| crystal | symmetry | system | method | remark | result |
|---|---|---|---|---|---|
| TiRuO4 | Cmmm | Ti-site In, on 1 of 4 sublattice sites | PBEsol | doubtful: the cells may be in different spin or electronic states, so their differences needn't come from the stated change | spin polarisation near the Fermi level -4.29 % |
| SnGeS4 | - | sheet | PBE+D3(BJ) | - | electron affinity 5.71 eV |
| ordered Al0.75In0.25N | P-43m | - | HSE06@PBE | - | computed widest gap near the Fermi level 3.732 eV; computed gap between filled and empty levels 3.732 eV |
| (11-20)-oriented Cd2PCl surface | P3m1 | film thickness 8.6 Å | HSE06 | - | electron affinity 4.03 eV |
| MgZnGeO4 | Imma | - | RPBE | doubtful: it includes the strain energy of another functional's geometry | energy of formation -1.70 eV/atom |
| HfSeTe | P-6m2 | - | rev-vdW-DF2 | - | lattice constant a 3.746 Å; lattice constant c 13.52 Å |
| TiSiC2 | P3m1 | - | HSE06 | - | computed band gap 1.67 eV |
| Ru3Pt5 | C2/m | neutral vacant Ru site (next to 5 Pt and 7 Ru), 24-site supercell | PBEsol | - | mean outward shift of the defect site's first shell of neighbours -0.017 Å; largest shift of a host atom 0.056 Å |
| OICl | R-3 | O-site N, on 1 of 12 sublattice sites | LAK | - | computed widest gap near the Fermi level 1.268 eV; computed gap between filled and empty levels 0.000 eV |
| (11-20)-oriented MgZn2O3 surface | P3m1 | film thickness 4.9 Å | r²SCAN+D3(BJ)-ATM | - | electron affinity 3.41 eV |
| (111)-oriented vacancy-ordered double perovskite Rb2SnCl6 surface | - | film thickness 17.5 Å | PBE | - | ionization energy 6.86 eV |
| (110)-oriented rocksalt RbBr surface | Fm-3m | film thickness 9.7 Å | PBEsol | - | surface energy 0.21 J/m2 |